Simulation summary

Q: What does TM give for AuV5 [#65]?
A: The density of states within about 0.4 eV of the Fermi level is 1.017 states/eV per atom.

Task: estimate the HSE result for a La2N4W(010) slab [#70] (8.0 Å thick).
Answer: mean distance to the nearest neighbour 2.022 Å, distance between the film's outermost nuclei 7.279 Å and shortest distance between two atoms 1.862 Å

Task: estimate the r²SCAN result for neutral O_i in AlBaSrZn [#160] (28-atom supercell).
Answer: largest shift of a host atom 0.212 Å

Q: What does r2SCAN+D3(BJ)-ATM give for a sheet of Mo2S5Se5W3 [#8] (1L nanosheet)?
A: The mean electron effective mass is 0.41 electron masses.

Task: estimate the HSE result for neutral V_As (site 1 of 3) in As5GaIn4 [#119] (30-atom supercell, referenced to the pure elements) (remark: doubtful: it includes the strain energy of another functional's geometry).
Answer: formation energy 3.12 eV

Task: estimate the r²SCAN result for neutral Ag_La (17-fold site) in Ag5La3Zn6 [#12] (28-atom supercell, referenced to the pure elements).
Answer: formation energy 2.22 eV

Task: estimate the HSE result for Ge_P in AgPSr [#194] (1-in-8 replacement) (remark: doubtful).
Answer: calculated widest gap near the Fermi level 0.547 eV

Q: What does r²SCAN give for S_Sb (site 1 of 2) in AlIn5P4Sb2 [#156] (1-in-6 replacement)?
A: The net spin moment of the cell is 1 μB and the largest spin moment on one atom is 0.195 μB.

Q: What does GGA-PBEsol give for an Ag5Au7(010) slab [#12] (8.6 Å thick)?
A: The calculated band gap is 0.00 eV.

Task: estimate the MS-B86bl result for N substituting for O (next to 1 Bi and 2 Ga) in GaBiO4 [Cmmm] (1 in 16).
Answer: net spin moment of the cell 1 μB and largest spin moment on one atom 0.631 μB

Q: What does HISS give for a Mg2O3Zn(010) slab [#40] (11.9 Å thick)?
A: The electron affinity is 2.67 eV.

Q: What does GGA-PBEsol give for Au4GeMg5 [#123]?
A: The lowest optical phonon at the zone centre (negative if imaginary) is 35.01 cm⁻¹.

Q: What does r²SCAN give for a (001) film of CaIn2Ni (approximately 8 Å thick, with Al on the outermost In sites)?
A: The work function is 4.05 eV.

Q: What does mBEEF give for neutral Al_Ga (site 2 of 6) in AlGa3N3P [#156] (48-atom supercell, referenced to the pure elements) (remark: doubtful: it includes the strain energy of another functional's geometry)?
A: The formation energy is -1.00 eV.

Q: What does HSE12 give for the (100) surface of Cd3Zn3S4Se2 [C2] (6.0 Å film)?
A: The ionization potential is 6.69 eV.

Task: estimate the AM05 result for K_La in Al2CFe2La2 [#12] (1-in-8 replacement) (remark: doubtful: it includes the strain energy of another functional's geometry).
Answer: substitution energy 3.03 eV